Computed values

## monoclinic ZrTi2S6 in C2/m, monoclinic
r2SCAN+rVV10 results
formation enthalpy: -1.6 eV/atom

## Tl2Ta3S6 in R32
r2SCAN+rVV10, for the best-conducting or the mean polarisation results
photon energy at which the interband ε_2 reaches 1 for the best-conducting or the mean polarization: 0.57 eV
lowest plasmon energy (best-conducting or mean polarization): 20.28 eV

## GeSeS in Cc, temperature: 300, bands: hse06, carriers: holes, doping: 19
strained cells' levels (r2SCAN, without spin-orbit coupling) results
deformation potential constant for holes: 1.2 eV

## orthorhombic LaAcGa2O6 in Imm2, orthorhombic
DFT (r2SCAN) results
formation enthalpy: -3.0 eV/atom

## BaHg2 in Imma
r2SCAN+rVV10 results
density ρ: 9.84 g/cm^3
formation energy ΔE_cp relative to the most competing phases: -63 meV per atom
crystal binding energy relative to isolated atoms: 1.84 eV/atom
electronic density of states at the Fermi level N(E_F): 0.52 per eV per atom

## monoclinic MoTe2O7 in P2_1/c, monoclinic
DFT (r2SCAN) results
electronic part of the relative permittivity (ε_el): 4.39
lowest optical phonon frequency: 40 1/cm
maximum phonon frequency ω_max at Γ (with NAC): 949 1/cm
refractive index for light polarised along the slowest principal axis: 2.18
largest principal Born effective charge of Mo: 6.46 e

## KCO2(NO3) in Pm
DFT (r2SCAN) results
formation enthalpy: -1.1 eV/atom

## trigonal Ta2Re in P-3m1, trigonal
DFT (r2SCAN) results
density ρ: 18.20 g/cm^3
crystal binding energy relative to isolated atoms: 8.11 eV/atom
electronic density of states at the Fermi level N(E_F): 0.48 per eV per atom

## rhombohedral KCaCeSbO6 in R3, rhombohedral
r2SCAN+rVV10 results
mean atomic volume: 14 Å3/atom

## tetragonal SrZnPF in P4/nmm, tetragonal
DFT (r2SCAN) results
density ρ: 4.64 g/cm^3
formation energy ΔE_cp relative to the most competing phases: -8 meV per atom
crystal binding energy relative to isolated atoms: 4.00 eV/atom

## monoclinic Na2NiO3 in C2/m, monoclinic, species: O2
r2SCAN+U results
energy cost of O2 loss: 1.73 eV per molecule
mass loss as O2 in the first decomposition step: 5.2 %

## tetragonal InAlWO6 in P4_2nm, tetragonal
hybrid DFT (HSE06) results
mean atomic volume: 11 Å3/atom

## NbW in Imma
DFT (r2SCAN) results
density ρ: 13.66 g/cm^3
formation energy ΔE_cp relative to the most competing phases: 12 meV per atom
crystal binding energy relative to isolated atoms: 7.25 eV/atom
electronic density of states at the Fermi level N(E_F): 0.57 per eV per atom

## orthorhombic NbSiB in Cmcm, orthorhombic
DFT (r2SCAN) results
formation enthalpy: -0.6 eV/atom

## hexagonal LaNiP in P6_3/mmc, hexagonal, element: Ni
r2SCAN, with a core hole results
mean E_B(Ni 2p3/2) with the core hole included: 852.46 eV
range of Ni 2p3/2 core-level binding energies across sites: 0.00 eV

## hexagonal ScVN2 in P6_3/mmc, hexagonal
DFT (r2SCAN) results
magnetic moment: 0.0 Bohr magnetons per atom